Task: estimate the r2SCAN+rVV10 result for hydroxylated (001)-oriented monoclinic HfO₂ with 7.6 bridging OH nm⁻², plus 7.6 adsorbed HCl nm⁻² (in-plane supercell area: 1.05 nm2).
Answer: average Bader charge, before surface modification, on surface Hf atoms that receive 1 added Cl 2.69 e, average Bader charge on surface Hf atoms with 1 added Cl, after surface modification 2.72 e, mean d(Hf–O) of intact back bonds, pre-modification, surface Hf receiving 1 added Cl 2.093 Å and mean bond distance from surface Hf carrying 1 added Cl to its back-bonded O neighbors, intact bonds, after modification 2.127 Å

Q: What does r2SCAN+rVV10 give for the initially clean (10-10) facet of wurtzite-phase ZnO with HF adsorbed to an areal density of 3.0 × 10¹⁴ cm⁻² (in-plane supercell area: 1.34 nm2)?
A: The average Bader charge, before surface modification, on surface O atoms that receive 1 added H is -1.24 e, the average Bader charge on surface O atoms with 1 added H, after surface modification is -1.29 e, the mean d(O–Zn) of intact back bonds, pre-modification, surface O receiving 1 added H is 1.885 Å and the mean bond distance from surface O carrying 1 added H to its back-bonded Zn neighbors, intact bonds, after modification is 1.998 Å.

Q: What does r2SCAN+rVV10 give for H adsorbed on clean Cu(100), coverage 7.9 nm⁻² (in-plane supercell area: 1.01 nm2) (remark: a rebuilt layer, which a real surface needn't reach)?
A: The average Bader charge, before surface modification, on surface Cu atoms that receive 2 added H is -0.02 e, the average Bader charge on surface Cu atoms with 2 added H, after surface modification is 0.21 e, the mean d(Cu–Cu) of intact back bonds, pre-modification, surface Cu receiving 2 added H is 2.501 Å and the avg. Cu-Cu back bond length, modified surface, intact bonds, surface Cu with 2 added H is 2.566 Å.

Task: estimate the r2SCAN+rVV10 result for the initially bare (0001) surface of α-Al₂O₃ after O → 2 Br exchange at 5.1 O sites per nm² (in-plane supercell area: 1.37 nm2) (remark: a rebuilt layer, which a real surface needn't reach).
Answer: initial mean Bader charge on lifted surface Al with 3 bonds to added Br 2.55 e, mean Bader charge after the modification, lifted surface Al bonded to 3 Br of the added atoms 2.44 e, mean d(Al–O) of intact back bonds before modification (lifted surface Al bearing 3 added Br) 1.687 Å and mean d(Al–O) of intact back bonds after modification (lifted surface Al bearing 3 added Br) 1.758 Å

Q: What does r2SCAN+rVV10 give for bixbyite-type In₂O₃(111) with 10.1 HCl per nm² adsorbed on the clean surface (in-plane supercell area: 1.78 nm2) (remark: a rebuilt layer, which a real surface needn't reach)?
A: The average Bader charge, before surface modification, on surface In atoms that receive 1 added Cl is 1.91 e, the average Bader charge on surface In atoms with 1 added Cl, after surface modification is 1.95 e, the mean d(In–O) of intact back bonds, pre-modification, surface In receiving 1 added Cl is 2.163 Å and the mean bond distance from surface In carrying 1 added Cl to its back-bonded O neighbors, intact bonds, after modification is 2.196 Å.

Q: What does r2SCAN+rVV10 give for initially bare Al(110), after adsorbing 13.3 Br per nm² (0.90 nm² cell) (remark: a rebuilt layer, which a real surface needn't reach)?
A: The initial mean Bader charge on lifted surface Al with 4 bonds to added Br is -0.07 e and the mean Bader charge after the modification, lifted surface Al bonded to 4 Br of the added atoms is 2.37 e.

Q: What does r2SCAN+rVV10 give for HCl/a-InGaZnO₄ (coverage 7.7 nm⁻², clean starting surface) (in-plane supercell area: 1.16 nm2) (remark: a rebuilt layer, which a real surface needn't reach; one patch of a glass that a learned potential made)?
A: The average Bader charge, before surface modification, on surface In atoms that receive 1 added Cl is 1.92 e, the average Bader charge on surface In atoms with 1 added Cl, after surface modification is 1.93 e, the mean d(In–O) of intact back bonds, pre-modification, surface In receiving 1 added Cl is 2.118 Å and the mean bond distance from surface In carrying 1 added Cl to its back-bonded O neighbors, intact bonds, after modification is 2.183 Å.

Task: estimate the r2SCAN+rVV10 result for Si(100)-(2×1):H (one H on each dimer atom) with 1.7 H per nm² replaced by F (in-plane supercell area: 1.18 nm2).
Answer: average Bader charge, before surface modification, on surface Si atoms that receive 1 added F 0.68 e, average Bader charge on surface Si atoms with 1 added F, after surface modification 0.81 e, mean d(Si–Si) of intact back bonds, pre-modification, surface Si receiving 1 added F 2.373 Å and avg. Si-Si back bond length, modified surface, intact bonds, surface Si with 1 added F 2.375 Å